Computed values

crystal, space group, system, theory, result
Zr2GeC MAX phase, P63/mmc, -, DFT-PBEsol, electronic DOS in a window of about ±0.2 eV centered on the Fermi energy 0.353 states/eV per atom; isotropic shear modulus μ (Hill approximation) 93.47 GPa; Hill-averaged Young's modulus 233.6 GPa; C11 266.7 GPa; C12 86.64 GPa; C13 106.9 GPa
Ni6VSi, "P4/mmm, #123", -1.6% uniaxial strain along [100], DFT-r2SCAN, electronic DOS in a window of about ±0.2 eV centered on the Fermi energy 0.710 states/eV per atom; ΔE vs. the undeformed cell 1.676 meV per atom; stress along the uniaxial loading direction (positive for tension) -3.066 GPa
TaHfSe3Te, "P3m1, #156", -, r²SCAN+rVV10, electronic DOS in a window of about ±0.2 eV centered on the Fermi energy 0.435 states/eV per atom; isotropic shear modulus μ (Hill approximation) 25.63 GPa; Hill-averaged Young's modulus 62.22 GPa; C11 121.2 GPa; C12 26.01 GPa; C13 9.91 GPa
TiSe2, "R-3m, #166", -, DFT (LDA), electronic DOS in a window of about ±0.2 eV centered on the Fermi energy 0.312 states/eV per atom; ⟨vF⟩ 3.730 10⁵ m/s